Simulation summary

PBEsol predicts that orthorhombic MnVSb$_{2}$O$_{8}$(100) surface (Cmmm, orthorhombic) (9.7 Å thick) has a N(E) within ~0.2 eV of E$_{F}$ of 0.215 states/eV per atom, a spin polarization P close to the Fermi level of 53.27 % and a maximum local spin moment of 2.882 μ_B.

SevenNet-l3i5 (machine-learned potential) gives rhombohedral bismuth sulfide(0001) surface (R$\bar{3}$c, rhombohedral) (6.2 Å thick) a γ$_{surf}$ of 0.27 J/m2.

PBEsol predicts that a Va$_\text{O}^{×}$ center in orthorhombic rubidium gold oxide (Rb$_{7}$Au$_{5}$O$_{2}$) (Immm, orthorhombic) (calculated in a cell of 28 atoms) (remark: doubtful: a label or description may not fit the structure that was computed) has a mean outward relaxation of the nearest neighbours around the defect of -0.150 Å and a largest displacement of a host atom of 0.281 Å.

PET-MAD-S 1.6+D3(BJ) (machine-learned potential) gives tetragonal In$_{2}$GaP$_{2}$Sb (I$\bar{4}$m2, tetragonal) a bulk modulus of 62 GPa.

PBEsol predicts that beta-cobalt(110) surface (3.7 Å thick) has a magnetic moment of 1.78 μB per atom.

HSE06 gives a Ru$_\text{Mo}$ center in trigonal tungsten molybdenum aluminum nitride (W$_{2}$MoAl$_{3}$N$_{6}$) (P3m1, trigonal) (1 out of 4) (remark: doubtful: it includes the strain energy of another functional's geometry) a ΔE$_{sub}$ of 0.30 eV.

r2SCAN gives the (101) surface of V4MoIr5 (P4/mmm) (10.8 Å film) a work function of 4.42 eV.

PET-OMat-S (machine-learned potential) predicts that a Va$_\text{As}^{×}$ center (site 1 of 5) in monoclinic InAl$_{5}$As$_{5}$Sb (Cm, monoclinic) (relative to the pure elements, supercell of 36 atoms) has a formation enthalpy of 3.55 eV.

r2SCAN gives a Hf$_\text{V}$ center in L12 VCo$_{3}$ (x_Hf = 12.5%) a N(E) within ~0.4 eV of E$_{F}$ of 0.841 states/eV per atom.

HISS predicts that the (001) surface of NaScGe2O6 (C2/c) (5.3 Å film) has a theoretical E$_{g}$ (direct) of 4.807 eV.

HSE06 gives tetragonal Pd-Ag-Ga compound Pd$_{4}$Ag$_{3}$Ga(100) surface (I4/mmm, tetragonal) (6.2 Å thick) a theoretical VBM–CBM gap of 0.00 eV.

r2SCAN gives orthorhombic Ir-Co-Ni-Al compound Ir$_{2}$Co$_{3}$NiAl$_{2}$ (Pmmm, orthorhombic) a magnetic moment of 0.81 μB per atom.